ZrHfGe2Si2 [C2], -2.25% uniaxial strain along [001], other dimensions held / DFT (PBEsol) / DOS near E$_F$ (about ±0.2 eV) 0.304 states/eV per atom / ΔE vs. the undeformed cell 9.320 meV/atom / uniaxial stress (+ tensile, − compressive) -7.931 GPa
CdPbBi2 [P-4m2] / DFT (PBE) / bulk elastic modulus 38 GPa
LiMg2Ag [Fm-3m], -0.75% uniaxial strain along [111] / PW91 / calculated band gap 0.0 eV
ordered ZnSe$_{0.5}$S$_{0.5}$ [P$\bar{4}$m2], +2% biaxial strain in the (001) plane / Stillinger-Weber (force field) / lowest zone-centre optic mode frequency (negative when imaginary) 138.3 cm-1
Sn$_2$SO, atomically thin sheet, -2% biaxial strain in its plane / HSE06@PBE (remark: doubtful) / electron affinity (EA) 3.4 eV
CdZnGa4O8 [F-43m], -2.4% biaxial strain in the (110) plane / SevenNet-l3i5 (machine-learned potential) / ΔE vs. the undeformed cell 11.04 meV/atom / half-trace of the in-plane stress tensor (compression negative) -6.480 GPa
Cu$_2$TaNbO$_6$ [R3] / MACE-MPA-0 (machine-learned potential) / lowest zone-centre optic mode frequency (negative when imaginary) -40.71 cm-1
InAlP2 [P-4m2], -1% biaxial strain in the (001) plane / DFT (PBE) / ΔE vs. the undeformed cell 1.572 meV/atom / half-trace of the in-plane stress tensor (compression negative) -1.078 GPa
ordered In$_{0.5}$Al$_{0.5}$N [R3m], at 3 GPa / DFT (PBEsol) (remark: doubtful) / static ε$_r$ 11
Hf2As2S [P-3m1] / DFT (PBE) / heat of formation -0.8 eV per atom
osbornite (TiN), -0.75% uniaxial strain along [110] / DFT (PBE) / DOS near E$_F$ (about ±0.2 eV) 0.423 states/eV per atom / average v$_F$ 7.022 10⁵ m/s / ΔE vs. the undeformed cell 0.876 meV/atom / uniaxial stress (+ tensile, − compressive) -3.347 GPa
InGaSeTe [P-6m2], at 1 GPa / optB88-vdW / mean atomic volume 30 A^3/atom
Zr$_4$CrN$_5$ [I4/m] / DFT-LDA / net magnetization 0.3 μ_B/atom
NaYF$_4$ [R$\bar{3}$m] / DFT (PBE) / mean atomic volume 14 A^3/atom
ScAl3N4 [Cm] / DFT (r2SCAN) (remark: doubtful: it includes the strain energy of another functional's geometry) / heat of formation -1.7 eV per atom
ordered Ta$_{0.25}$Nb$_{0.75}$Co$_2$ [R3m], +3% biaxial strain in the (0001) plane / DFT (PBEsol) / length of lattice vector a 4.840 angstrom / lattice parameter c 22.57 angstrom / density 10.13 g/cm3 / mean nearest-neighbor separation 2.464 angstrom / smallest first-neighbour distance of niobium 2.695 angstrom / longest Nb–neighbour distance in the first coordination sphere 2.965 angstrom